{"compound": "NaLi7O4", "space_group": "Imm2, orthorhombic", "method": "RPA@r2SCAN", "remark": "doubtful: the cell and its end members may not have kept one structure", "energy of mixing from Li2O and Na2O in the P42/mnm structure [meV/atom]": 28.89}